Simulation summary

1. Pd5In4 (space group I4/mmm, No. 139): r2SCAN density 10.66 g/cm^3, energy relative to the most stable decomposition products 31 meV/atom, energy of cohesion 3.90 eV per atom, total density of states (TDOS) at EF 0.36 per eV per atom
2. Ni3Zn (space group Pm-3m, No. 221): PBE density 8.75 g/cm^3, energy relative to the most stable decomposition products 14 meV/atom, energy of cohesion 3.96 eV per atom, total density of states (TDOS) at EF 0.83 per eV per atom
3. Th3Pt3Bi4 (space group I-43d, No. 220): r2SCAN density 13.65 g/cm^3, energy relative to the most stable decomposition products -134 meV/atom, energy of cohesion 5.43 eV per atom
4. FePdSb4 (space group P2/m, No. 10): r2SCAN density 8.15 g/cm^3, energy relative to the most stable decomposition products 35 meV/atom, energy of cohesion 3.30 eV per atom, total density of states (TDOS) at EF 0.22 per eV per atom
5. RhAsTe (space group P2_13, No. 198): r2SCAN density 8.50 g/cm^3, energy of cohesion 4.08 eV per atom; vs measured: RhAsTe (pyrite-type derivative): density 8.66 g/cm³ (298 K, X-ray density)
6. trirutile cobalt antimonate: r2SCAN density 6.53 g/cm^3, energy relative to the most stable decomposition products -66 meV/atom, energy of cohesion 4.50 eV per atom, total density of states (TDOS) at EF 0.01 per eV per atom
7. potassium iodate (space group R3m, No. 160): r2SCAN density 2.48 g/cm^3, energy of cohesion 3.00 eV per atom; vs measured: KIO3 (P1): density 3.9 g/cm³ (293 to 298 K)
8. rubidium hexachloroantimonate(V) (space group C2/c, No. 15): PBE density 2.41 g/cm^3, energy relative to the most stable decomposition products -65 meV/atom, energy of cohesion 2.61 eV per atom
9. Rb2Nb3Tc3Te6 (space group Pm, No. 6): r2SCAN density 6.17 g/cm^3, energy relative to the most stable decomposition products -69 meV/atom, energy of cohesion 4.51 eV per atom
10. NaLa2PS2 (space group P6_3/mmc, No. 194): r2SCAN density 4.07 g/cm^3, energy relative to the most stable decomposition products 25 meV/atom, energy of cohesion 5.04 eV per atom
11. Th3MnSb4N2 (space group P4mm): r2SCAN density 8.53 g/cm^3, energy relative to the most stable decomposition products 65 meV/atom, energy of cohesion 5.24 eV per atom, total density of states (TDOS) at EF 0.21 per eV per atom
12. BeAl2S4 (space group Pc, No. 7): r2SCAN density 2.34 g/cm^3, energy relative to the most stable decomposition products 8 meV/atom, energy of cohesion 4.50 eV per atom
13. antiperovskite MgCo3C (space group Pm-3m, No. 221): r2SCAN density 6.62 g/cm^3, energy relative to the most stable decomposition products 53 meV/atom, energy of cohesion 4.65 eV per atom, total density of states (TDOS) at EF 0.38 per eV per atom
14. VMoCl6 (space group F222, No. 22): r²SCAN+U+rVV10 density 3.12 g/cm^3, energy relative to the most stable decomposition products 5 meV/atom
15. Ta3S4 (space group P-3m1): r²SCAN+rVV10 density 9.37 g/cm^3, energy of cohesion 6.22 eV per atom, total density of states (TDOS) at EF 0.349 per eV per atom
16. silver bismuth tetraiodide (space group P2/m, No. 10): r²SCAN+rVV10 density 6.09 g/cm^3, energy relative to the most stable decomposition products 13 meV/atom, energy of cohesion 2.34 eV per atom
17. CuFe2Cr3S8 (space group R-3m, No. 166): r2SCAN density 3.98 g/cm^3, energy relative to the most stable decomposition products 77 meV/atom, energy of cohesion 4.14 eV per atom
18. EuICl (space group P4/nmm, No. 129): r²SCAN+rVV10 density 5.77 g/cm^3, energy relative to the most stable decomposition products -31 meV/atom, energy of cohesion 4.10 eV per atom
19. CaY2ZrO6 (space group R3, No. 146): PBEsol density 4.88 g/cm^3
20. OsSBr9 (space group P1): r²SCAN+rVV10 density 4.45 g/cm^3, energy of cohesion 2.38 eV per atom
21. Sr3Bi2Mn2O9 (space group Fmm2, No. 42): r2SCAN density 6.72 g/cm^3, energy relative to the most stable decomposition products 80 meV/atom, energy of cohesion 4.86 eV per atom, total density of states (TDOS) at EF 0.11 per eV per atom
22. scheelite-type sodium perrhenate: r2SCAN density 5.49 g/cm^3, energy relative to the most stable decomposition products -191 meV/atom, energy of cohesion 5.31 eV per atom; vs measured: density 5.39 g/cm³ (298 K)
23. SrIr4B4 (space group P4_2/n, No. 86): PBE density 12.58 g/cm^3, energy relative to the most stable decomposition products -20 meV/atom, energy of cohesion 6.68 eV per atom, total density of states (TDOS) at EF 0.55 per eV per atom
24. Cs3NaSn4 (space group Cmcm, No. 63): PBE density 3.69 g/cm^3, energy relative to the most stable decomposition products 34 meV/atom, energy of cohesion 2.27 eV per atom
25. Cr2F5 (space group C2/c): r²SCAN+rVV10 density 3.81 g/cm^3, energy relative to the most stable decomposition products 38 meV/atom, energy of cohesion 4.65 eV per atom
26. Ti3Mo2S2 (space group Imm2, No. 44): r2SCAN density 6.16 g/cm^3, energy relative to the most stable decomposition products 129 meV/atom, energy of cohesion 5.35 eV per atom, total density of states (TDOS) at EF 0.58 per eV per atom
27. LuY2Pd3Bi3 (space group I-4m2, No. 119): r²SCAN+rVV10 density 9.87 g/cm^3, energy relative to the most stable decomposition products 1 meV/atom, energy of cohesion 4.83 eV per atom
28. Ba3Pb4Te5Se2 (space group I4/mmm, No. 139): r²SCAN+rVV10 density 6.68 g/cm^3, energy relative to the most stable decomposition products 37 meV/atom, energy of cohesion 3.87 eV per atom
29. CsK4CuO3 (space group P4/mmm, No. 123): PBE density 3.14 g/cm^3, energy relative to the most stable decomposition products 25 meV/atom, energy of cohesion 2.91 eV per atom
30. MnS2O7 (space group C2, No. 5): r²SCAN+rVV10 density 3.03 g/cm^3, energy of cohesion 4.52 eV per atom
31. Cs2Sn(OH)6 (space group R-3, No. 148): r²SCAN+rVV10 density 4.30 g/cm^3, energy of cohesion 3.88 eV per atom
32. RbGeCl3 (space group Pm-3m): r²SCAN+rVV10 density 3.14 g/cm^3, energy relative to the most stable decomposition products 46 meV/atom, energy of cohesion 3.28 eV per atom